Calculated properties

When an O atom (bonded to 2 Ga and 1 Zn; 3.57 Å from the defect) at an O vacancy holding two H (charge +2; as one H on metal and a hydroxyl; the missing O was bonded to 1 Ga and 3 Zn; nearest metals Zn at 1.8 Å, Zn at 1.9 Å, Zn at 2.7 Å, Ga at 3.1 Å and In at 3.4 Å) in non-crystalline InGaZnO4 is calculated with LAK on r2SCAN geometries (remark: such values missed their lab check; a learned potential made the glass), the electric quadrupole coupling constant C_Q of the O-17 nucleus is 3.51 MHz.